Relaxed structures from a DFT study of CH2CHC adsorbed on Al-terminated D023-ZrAl3(110)

They can include metastable forms and reference structures, such as a clean host or a free molecule. Learned potentials proposed many of the starting structures, and made any amorphous part.

A slab (Al66C3H3Zr18), relaxed in rev-vdW-DF2 with the first 48 atoms held:
90
Lattice="12.1265 0 0 -0.2084 12.1247 0 0 0 25" pbc="T T F"
Al 6.063 0 6
Al 0.993 1.01 6
Al 8.05 2.021 6
Al 2.979 3.031 6
Al 10.036 4.042 6
Al 4.966 5.052 6
Al -0.104 6.062 6
Al 6.952 7.073 6
Al 1.882 8.083 6
Al 8.938 9.094 6
Al 3.869 10.104 6
Al 10.925 11.114 6
Al 3.529 0.505 7.417
Zr 10.662 1.439 7.417
Zr 5.437 2.602 7.417
Al 0.444 3.537 7.417
Al 7.502 4.546 7.417
Zr 2.508 5.481 7.417
Zr 9.41 6.644 7.417
Al 4.416 7.579 7.417
Al 11.474 8.588 7.417
Zr 6.481 9.523 7.417
Zr 1.256 10.685 7.417
Al 8.389 11.62 7.417
Al 6.063 0 8.834
Al 0.993 1.01 8.834
Al 8.05 2.021 8.834
Al 2.979 3.031 8.834
Al 10.036 4.042 8.834
Al 4.966 5.052 8.834
Al -0.104 6.062 8.834
Al 6.952 7.073 8.834
Al 1.882 8.083 8.834
Al 8.938 9.094 8.834
Al 3.869 10.104 8.834
Al 10.925 11.114 8.834
Zr 3.451 0.581 10.25
Al 10.584 1.516 10.25
Al 5.515 2.525 10.25
Zr 0.522 3.46 10.25
Zr 7.423 4.623 10.25
Al 2.43 5.558 10.25
Al 9.488 6.567 10.25
Zr 4.495 7.502 10.25
Zr 11.396 8.665 10.25
Al 6.403 9.599 10.25
Al 1.334 10.608 10.25
Zr 8.467 11.543 10.25
Al 6.061 0.005 11.579
Al 8.055 2.021 11.586
Al 10.034 4.028 11.586
Al 12.016 6.058 11.582
Al 1.881 8.09 11.647
Al 3.858 10.096 11.644
Al 2.979 3.034 11.698
Al 4.977 5.079 11.719
Al 6.927 7.063 11.717
Al 8.947 9.104 11.719
Al 10.924 11.102 11.698
Al 1.034 1.017 11.758
Zr 5.462 2.616 13.04
Zr 9.392 6.609 13.036
Zr 6.458 9.539 13.047
Zr 10.691 1.407 13.092
Zr 2.488 5.505 13.052
Zr 1.264 10.632 13.084
Al 3.495 0.58 13.254
Al 11.377 8.604 13.35
Al 7.431 4.613 13.433
Al 4.451 7.547 13.37
Al 8.426 11.561 13.369
Al 0.542 3.449 13.474
Al 6.093 0.049 14.235
Al 8.076 2.026 14.242
Al 10.039 4.022 14.242
Al 11.976 6.037 14.233
Al 1.812 7.976 14.384
Al 3.997 10.202 14.379
Al 3.018 3.053 14.495
Al 4.969 5.089 14.543
Al 6.915 7.075 14.539
Al 8.919 9.083 14.518
Al 10.849 11.076 14.488
Al 1.062 0.998 14.739
C 2.243 9.759 15.148
C 1.378 10.599 15.852
H 0.422 10.171 16.214
C 1.621 11.985 16.312
H 2.898 0.107 16.402
H 1.289 0.111 17.236

A slab (Al66C3H3Zr18), relaxed in rev-vdW-DF2 with the first 48 atoms held:
90
Lattice="12.1265 0 0 -0.2084 12.1247 0 0 0 25" pbc="T T F"
Al 6.063 0 6
Al 0.993 1.01 6
Al 8.05 2.021 6
Al 2.979 3.031 6
Al 10.036 4.042 6
Al 4.966 5.052 6
Al -0.104 6.062 6
Al 6.952 7.073 6
Al 1.882 8.083 6
Al 8.938 9.094 6
Al 3.869 10.104 6
Al 10.925 11.114 6
Al 3.529 0.505 7.417
Zr 10.662 1.439 7.417
Zr 5.437 2.602 7.417
Al 0.444 3.537 7.417
Al 7.502 4.546 7.417
Zr 2.508 5.481 7.417
Zr 9.41 6.644 7.417
Al 4.416 7.579 7.417
Al 11.474 8.588 7.417
Zr 6.481 9.523 7.417
Zr 1.256 10.685 7.417
Al 8.389 11.62 7.417
Al 6.063 0 8.834
Al 0.993 1.01 8.834
Al 8.05 2.021 8.834
Al 2.979 3.031 8.834
Al 10.036 4.042 8.834
Al 4.966 5.052 8.834
Al -0.104 6.062 8.834
Al 6.952 7.073 8.834
Al 1.882 8.083 8.834
Al 8.938 9.094 8.834
Al 3.869 10.104 8.834
Al 10.925 11.114 8.834
Zr 3.451 0.581 10.25
Al 10.584 1.516 10.25
Al 5.515 2.525 10.25
Zr 0.522 3.46 10.25
Zr 7.423 4.623 10.25
Al 2.43 5.558 10.25
Al 9.488 6.567 10.25
Zr 4.495 7.502 10.25
Zr 11.396 8.665 10.25
Al 6.403 9.599 10.25
Al 1.334 10.608 10.25
Zr 8.467 11.543 10.25
Al 12.02 6.058 11.539
Al 8.05 2.035 11.566
Al 1.871 8.09 11.58
Al 3.872 10.107 11.581
Al 5.856 12.119 11.58
Al 0.996 1.038 11.724
Al 2.959 3.02 11.717
Al 10.026 4.059 11.677
Al 4.977 5.054 11.703
Al 10.92 11.116 11.713
Al 6.945 7.053 11.766
Al 8.964 9.11 11.772
Zr 5.428 2.58 13.036
Zr 2.514 5.497 13.042
Zr 6.459 9.544 13.03
Zr 1.283 10.705 13.038
Zr 10.636 1.449 13.07
Zr 9.427 6.667 13.096
Al 7.459 4.554 13.251
Al 11.441 8.706 13.328
Al 3.451 0.584 13.426
Al 0.437 3.533 13.444
Al 4.471 7.537 13.393
Al 8.438 11.559 13.407
Al 8.016 1.983 14.216
Al -0.049 6.144 14.158
Al 1.9 8.114 14.232
Al 3.877 10.117 14.236
Al 5.842 12.114 14.233
Al 0.989 1.046 14.548
Al 2.954 3.034 14.541
Al 9.956 4.017 14.497
Al 4.995 5.05 14.519
Al 10.925 11.112 14.543
Al 6.882 7.021 14.652
Al 8.95 9.147 14.671
C 8.742 7.25 15.312
C 9.639 6.379 15.919
H 10.617 6.792 16.239
C 9.442 4.961 16.278
H 8.385 4.703 16.447
H 10.072 4.631 17.116
